Compound  Space group  System  Method  Remark  Result
NaCu3ZrTeSeS2  Cm  -  WC  doubtful: it includes the strain energy of another functional's geometry  ΔEf -0.68 eV/atom
trigonal CdYCsBr6  P312  -  hybrid DFT (HSE06)  -  electron band mass 0.62 mₑ
monoclinic Cd2Zn2Y2Mg  C2/m  -  DFT-PBEsol  -  compression modulus 66 GPa
rhombohedral LaMg8Sb6(10-11) surface  R-3  slab thickness = 13.3 Å  r²SCAN+SOC  -  work function 3.84 eV
tetragonal Bi4SnSc5  I4/m  Ag dopant on a Bi site (AgBi), 1 in every 12 substituted  DFT (r2SCAN)  -  energy of substitution 1.89 eV
tetragonal ZnZrSc4(110) surface  P4/mmm  slab thickness = 9.1 Å  hybrid DFT (HSE06)  doubtful: it includes the strain energy of another functional's geometry  surface energy per unit area 1.25 J m-2
tetragonal NiTe(100) surface  I4/m  slab thickness = 13.6 Å  DFT (r2SCAN)  -  mean nearest-neighbour distance 2.506 Å; vertical distance between the film's topmost and bottommost nuclei 12.11 Å; minimum nearest-neighbour distance 2.417 Å
orthorhombic Fe4CaSr3O12  Amm2  neutral Sr vacancy defect (VSr) (site 3 of 3), periodic cell with 40 atoms  DFT-PBEsol  doubtful  total spin moment per cell 26.13 μB
Ca2Rh6B  Fm-3m  (111) surface, 9.3 Å film  DFT (LDA)  -  D(E) averaged from about 0.2 eV below to about 0.2 eV above EF 0.758 states/eV per atom
cubic RuMoNb6  Pm-3  -  DFT (LDA)  -  D(E) averaged from about 0.4 eV below to about 0.4 eV above EF 1.012 states/eV per atom
monoclinic ordered Sn0.4Ge0.6  C2  Si dopant on a Sn site (SiSn) (next to 2 Ge and 2 Sn), 1 in every 12 substituted  PET-OMat-S (machine-learned potential)  -  energy of substitution 0.22 eV
hexagonal AgAu3(11-20) surface  P-6m2  slab thickness = 8.6 Å  MS0  -  calculated energy gap 0.00 eV
monoclinic NbScO4(110) surface  C2/m  slab thickness = 7.4 Å  DFT-PBEsol  -  surface energy per unit area 0.67 J m-2
tetragonal Al2BP2As(100) surface  I-4m2  slab thickness = 5.5 Å  DFT-PBEsol  -  calculated energy gap 0.00 eV
triclinic MoWTa2Se8  P1  neutral W-on-Se antisite (WSe) (site 5 of 8), 24-atom supercell, referenced to the pure elements  rVV10  -  formation energy 4.19 eV
monoclinic ordered W0.5Mo0.5S2  Pc  ultrathin sheet, 1L  r²SCAN+D3(BJ)  doubtful  hole effective mass (harmonic mean over directions) 2.618 mₑ